When the reaction MoO2Br2(g) + 2/9 (CH3)3CNH2(g) → Mo(s) + 8/9 CO2(g) + 1/9 N2(g) + 2 HBr(g) + 2/9 H2O(g) is calculated with ωB97M(2) with measured sublimation enthalpies (remark: the same calculation in ωB97M-V missed its lab check), the ΔrH(298 K) is 1.12 eV. When an adlayer of Me-amd on Sc/Si-terminated ScSi(010) (axes c < a < b) (1.16 nm² cell, Me-amd: N,N'-dimethylacetamidinate) is calculated with RPBE//rev-vdW-DF2 (remark: not checked against measurements), the average formation energy per adsorbate at a coverage of 0.9 nm⁻², relative to gas-phase CH₄, NH₃ and H₂ is 3.73 eV, the average formation energy per adsorbate at a coverage of 1.7 nm⁻², relative to gas-phase CH₄, NH₃ and H₂ is 3.78 eV, the average formation energy per adsorbate at a coverage of 2.6 nm⁻², relative to gas-phase CH₄, NH₃ and H₂ is 3.90 eV and the average formation energy per adsorbate at a coverage of 3.4 nm⁻², relative to gas-phase CH₄, NH₃ and H₂ is 4.11 eV. When F on O's site next to N on O's site in wurtzite ZnO [P63mc] (charge +1, spin 1/2, about Cs symmetry, nucleus: Zn with 1 N at 1.91 Å and 2 O at 1.92 Å, 1.91 Å from the atom with the most spin) is calculated with DD-PBE0 on HSE06 geometries (remark: the isotropic part lacks core polarization), the isotropic hyperfine coupling constant of ⁶⁷Zn is -32.4 MHz and the ⁶⁷Zn anisotropic hyperfine constant b (A∥ = a + 2b) is -2.94 MHz. When aqueous-phase Si–H scission of SiH₂F-H by the OH⁻ ion (3 additional explicit water molecules, 1 M etchant, associative mechanism) is calculated with ωB97M-V/C-PCM//B3LYP-D4 (remark: this method missed its lab check), the free energy of the pre-reaction complex with respect to the isolated reactants at 25 °C is 38.0 kJ mol⁻¹, the G(adduct intermediate) − G(separated reactants) at 25 °C is -29.2 kJ mol⁻¹, the ΔG(separated reactants → TS2) at 25 °C (2 H transfers with Si–H bond breaking) is 28.6 kJ mol⁻¹ and the product-complex free energy at 25 °C, referenced to the free reactants is -109.2 kJ mol⁻¹.